First-principles data

crystal	space group	system	functional	remark	result
wurtzite GaN	P6₃mc, #186	F atom occupying a N lattice site paired with a Be atom occupying a Ga lattice site (FN–BeGa), N↑ − N↓ equivalent to 1 μB at q = 0 and 0 μB at q = -1	DD-r2SCAN	one charge is never the lowest (negative U); such barriers missed their lab check, and real ones can be far lower	classical electron-capture energy barrier from the crossing of the configuration-coordinate curves, initial charge 0 0.03 eV; Marcus barrier height for electron trapping at the defect with charge 0 0.03 eV; E_b (Marcus), hole capture, q = -1 0.77 eV
hydroxyl-terminated wurtzite ZnO(0001) with bridging OH at a surface density of 5.6 nm⁻²	-	Hf atom (bonded to 4 Cl, and to O of the surface) of intact adsorbed HfCl4, 0.92 nm⁻² coverage	r2SCAN+rVV10	the slab has an unscreened polarization field; a bond of the surface opens	minimum Hf–Cl bond length 2.33 Å; longest Hf–Cl bond length 2.55 Å; adsorbate–substrate bond distance d(Hf–O) 1.84 Å; z − z(top heavy atom of the adsorbate-free surface) 1.6 Å
hexagonal La2O3	P-3m1	Al on La's site next to N on O's site, charge 0, spin 1/2, on the O site with 6 La at a mean 2.73 Å, about Cs symmetry, nucleus: O with 4 La at 2.36 to 2.48 Å, 4.75 Å from the atom with the most spin	HSE06	this charge is never the stable one	¹⁷O hyperfine coupling (A_xx + A_yy + A_zz)/3 -8.94 MHz; anisotropic ¹⁷O hyperfine coupling constant b (A∥ = a + 2b) -3.13 MHz; ¹⁷O C_Q -0.66 MHz; asymmetry parameter η 0.77; Voronoi spin population of the atom 0.019 electrons; integrated s spin density inside the atomic PAW sphere 0.001 electrons
Al₂MgO₄ spinel	-	Pt atom occupying a Mg lattice site (PtMg), chemical potentials referenced to the elemental phases	r2SCAN with HSE06 band edges	not checked against measurements	defect formation energy at mid-gap 8.79 eV; q minimizing the formation energy E_f(q) at E_F = E_g/2 above the VBM 0.00 e
SiFN(CH₃)₂* → SiN(CH₃)₂* + F* on Co/Si-terminated CoSi₂(110)	-	-	harmonic transition-state theory on optB88-vdW//rev-vdW-DF2	the same calculation in rev-vdW-DF2 missed its lab check on barriers; the surface itself rearranges	log₁₀ of the forward rate constant k_f (s⁻¹) at 200 °C 6.4; log₁₀ of the forward rate constant k_f (s⁻¹) at 300 °C 7.9; log₁₀ of the forward rate constant k_f (s⁻¹) at 400 °C 8.9
β-Si₃N₄(0001) (6.0 NH₂/nm², 6.0 NH/nm²)	-	C atom (in C6H18N3Si; bonded to 3 H and N; one of 6 alike) of the adsorbed product of the step N-H* + SiH(NMe2)3 → N-Si(NMe2)3* + H2, 0.67 nm⁻² coverage	r2SCAN ΔSCF on r2SCAN+rVV10 geometries	its lab check passed, but had no case like this; the product may have lower forms	C 1s binding energy (referenced to the vacuum level of the adsorbate-free surface, calibrated to one measured line) 290.04 eV
CH₃CCH* on Al/Cu-terminated θ-CuAl₂(101)	-	-	optB88-vdW//rev-vdW-DF2	the same calculation in rev-vdW-DF2 missed its lab check on binding energies	Gibbs free energy change on adsorption (harmonic) at 200 °C and 10 Pa -0.65 eV; Gibbs free energy change on adsorption (harmonic) at 300 °C and 10 Pa -0.39 eV; Gibbs free energy change on adsorption (harmonic) at 400 °C and 10 Pa -0.12 eV
SiF₄ adsorption on fluorinated bixbyite In₂O₃(111), bridging F coverage 3.4 nm⁻²	-	adsorbed as the whole molecule, 0.56 per square nanometre	r2SCAN+rVV10	a bond of the surface opens	E_def,surf 2.07 eV; adsorbate preparation energy 3.78 eV; adsorbate-slab interaction energy, excluding deformation energies -7.02 eV; E_ads,nl (nonlocal dispersion part of the adsorption energy) -0.35 eV; ZPE change on adsorption 0.03 eV; highest harmonic vibrational frequency of the adsorbate 880 cm⁻¹
amorphous Ga-Zn oxide (Ga:Zn = 2:1)	-	H atom (neighbours Ga at 1.54 Å (which has 3 O), Zn at 1.98 Å (4 O); nearest O at 2.37 and 2.54 Å) at an O vacancy with one H 3.5 Å away (charge -1; as H on metal; the missing O was bonded to 2 Ga and 1 Zn; the metals nearest to the vacant site are Ga at 1.3 Å, Ga at 1.8 Å, Zn at 2.1 Å, Ga at 3.2 Å and Ga at 3.5 Å)	r2SCAN	such values missed their lab check, which had only other elements; a learned potential made the glass; metals trap two of the electrons	NQCC C_Q for ²H 0.079 MHz; electric field gradient asymmetry parameter 0.16
SiO₂(101) (α-cristobalite, 4.9 single silanols/nm²)	-	band of the torsion of CH3 bonded to C (mixed with the skeletal bend at N bonded to two C and Si; rock of CH3 bonded to C; one mode per cell) at the reacting site after the step O-SiMe3* + SiH2(NEt2)2 → O-SiH2(NEt2)* + SiMe3(NEt2) (earlier: SiMe3(NMe2) binds at O-H and loses NMe2 as HNMe2), simulation cell of 1.6 nm²	PBEsol	not checked against measurements; the product may have lower forms; less sure, as it couples to atoms that were held; rough, from few k-points	in-plane IR intensity per cell (x + y) 1.1 km/mol
H diffusion in bulk bcc W	-	-	RPBE	the same calculation in r2SCAN missed its lab check	energy barrier for interstitial H migration 0.20 eV
amorphous mixed oxide of indium, gallium and zinc in the atomic proportions 3:2:1	-	O atom (bonded to 1 In, 1 Ga and 1 Zn; 1.48 Å from the defect) at interstitial H (charge -1; as a hydroxyl; nearest metals Ga at 2.3 Å, Zn at 2.6 Å, In at 2.7 Å, Ga at 2.7 Å and Ga at 3.0 Å)	r2SCAN	such values missed their lab check; a learned potential made the glass; it may ionize in a larger cell; metals trap two of the electrons, and in HSE06 such forms are almost never as stable as charge +1; the sign means little, as η is near 1	electric quadrupole coupling constant C_Q of the O-17 nucleus -2.78 MHz; electric field gradient asymmetry parameter 0.99
the reaction Ir(C2H4)2(acac)* → Ir(C2H4)(acac)* + C2H4* on Ir(211) precovered with 2.2 Si per nm²	-	1.82 nm² cell, acac: acetylacetonate	harmonic transition-state theory on RPBE//rev-vdW-DF2	an adsorbed state may be short-lived; only an estimate, as no saddle converged; may be too fast, as any rise to the separated fragments isn't counted	log₁₀ of the forward rate constant k_f (s⁻¹) at 200 °C 6.1; log₁₀ of the forward rate constant k_f (s⁻¹) at 300 °C 7.2; log₁₀ of the forward rate constant k_f (s⁻¹) at 400 °C 8.0
hydroxylated monoclinic HfO₂(1̄11) slab carrying 2.3 bridging and 2.3 terminal OH groups per square nanometer	-	band of the antisymmetric C-H stretch of CH2 bonded to C and Ga (mixed with the antisymmetric C-H stretch of CH3 bonded to C; one mode per cell) at the reacting site after the step O-H* + GaEt3 → O-GaEt2* + C2H6, simulation cell of 1.3 nm²	PBEsol	not checked against measurements; the product may have lower forms	surface-normal component of the infrared intensity per cell 0.4 km/mol
β-phase Ga₂O₃ (010) facet with a hydroxyl layer of 5.8 terminally bound and 5.8 bridge-bonded OH per nm²	-	C atom (in C4H10AlO; bonded to 3 H and C; one of 2 alike) of the adsorbed product of the step O-H* + AlMe2(OiPr) → O-AlMe(OiPr)* + CH4, 0.73 nm⁻² coverage	r2SCAN ΔSCF on r2SCAN+rVV10 geometries	its lab check passed, but had no case like this; the product may have lower forms	C 1s binding energy (referenced to the vacuum level of the adsorbate-free surface, calibrated to one measured line) 289.71 eV
amorphous mixed oxide of indium, gallium and zinc in the atomic proportions 1:2:1	-	metal with the most spin at an O vacancy (charge +1)	r2SCAN	not checked against measurements; a learned potential made the glass; this method's Ga and In couplings were 30 to 70% too small in two measured radicals; the isotropic part lacks core polarization; such forms are almost never the stable ones; some sites aren't minima in HSE06	average Fermi contact coupling A_iso of ⁶⁹Ga over the 25 sites where that is Ga 2077 MHz; A_iso(⁶⁹Ga), minimum over 25 sites where that is Ga 740 MHz; most positive signed A_iso of ⁶⁹Ga among 25 sites where that is Ga 3813 MHz; 1σ of the isotropic ⁶⁹Ga HFC over 25 sites where that metal is Ga 948 MHz
Ta₂N	P3̄m1, #164	free-standing 0.44 nm diameter [10-10] nanowire, wire stoichiometry Ta₄N₂, 6 atoms in the 1D unit cell, temperature 300 K, axial current flow	RPBE on rescaled r2SCAN geometries	not checked against measurements; functionals differ widely on its moments; very sensitive to the Fermi level; another spin state competes	ballistic conductance 1.04 G₀; ballistic Landauer conductance per cross-sectional area G/A 0.525 ×10¹⁵ S/m²; per-area ballistic conductance ratio (G/A)/(G/A)_bulk 0.769; σ/σ_bulk (same constant τ) 0.444; percentage of ballistic conductance carried by majority-spin electrons 8 %
hydroxylated m-ZrO₂(001) (7.5 bridging OH/nm²) after adsorption of 3.7 HCl/nm²	-	reaction HCl(g) → HCl(surface, split or whole), cell area 1.07 nm²	r2SCAN+rVV10	not checked against measurements	average reaction energy from zero to this coverage -1.51 eV; average ΔE of reaction over the coverage range from 1.9 per nm² to the present coverage -1.38 eV
θ-Al₂O₃	-	H interstitial defect paired with a H interstitial defect (Hᵢ–Hᵢ), charge -1, spin 1/2, about C1 symmetry, nucleus: H with 2 Al at 1.62 to 1.63 Å, part of the defect, 2.18 Å from the atom with the most spin	HSE06	this charge is never the stable one	¹H HFC A_xx (principal value of smallest magnitude) -2.46 MHz; middle principal ¹H HFC value by magnitude -5.44 MHz; strongest principal component of the ¹H hyperfine interaction 8.04 MHz
Ge(111):H	-	reaction Si(SiH3)4(g) + H* → Si(SiH3)3* + SiH4(g) (exchange with a surface group; the two bonds swap partners) at a surface Ge atom, surface supercell of 1.25 nm²	RPBE//r2SCAN+rVV10	not checked against measurements	energy of the separated products relative to the separated reactants 0.22 eV
dissociation of adsorbed Al(N(CH₃)₂)2(Cp) into Al(N(CH₃)₂)2 and Cp, both adsorbed, on Al-terminated RuAl(100)	-	-	RPBE//rev-vdW-DF2	an adsorbate's ring lies on the surface, and has nearly left its metal	reaction barrier measured from the adsorbed reactant 0.27 eV
a-InGaZnO₄ (cooling rate 3 K/ps)	-	Ga atom (bonded to 4 O; 3.71 Å from the defect) at an O vacancy with one H 2.1 Å away (charge -1; as H on metal; the missing O was bonded to 2 In, 1 Ga and 1 Zn; the metals nearest to the vacant site are In at 1.3 Å, In at 2.1 Å, Ga at 2.3 Å, Zn at 2.7 Å and Ga at 3.4 Å)	r2SCAN	such values missed their lab check; a learned potential made the glass; metals trap two of the electrons, and in HSE06 such forms are almost never as stable as charge +1	C_Q (e²qQ/h) of ⁷¹Ga 23.3 MHz; electric field gradient asymmetry parameter 0.03
gas-phase dissociative electron attachment e⁻ + NbCl4(NHtBu) → NbCl4 + NHtBu⁻	-	-	r2SCAN-D4//ωB97X-D3(BJ)	not checked against measurements	thermodynamic threshold energy at 0 K 2.01 eV
clean ZrN(100) surface	-	ordered monolayer of the thiol C18H38S (R-SH → RS* + ½ H2, R = octadecyl), molecules packed at 3.82 per nm², 2 to a cell	rev-vdW-DF2	this kind of calculation missed its lab check; such changes were mostly too negative	ΔΦ 0.93 eV